{"formula": "amorphous In-Ga-Zn oxide (In:Ga:Zn = 2:2:1)", "case": "28 In atoms, defect-free, quenched sample 6", "xc": "r2SCAN", "remark": "not checked against measurements; a learned potential made the glass", "standard deviation of the initial-state In 1s core-level shift across atoms [eV]": 0.27, "min. In 1s ΔE_B (initial state, vs. mean) [eV]": -0.48, "max. initial-state In 1s BE shift (vs. the mean of these In atoms) [eV]": 0.53}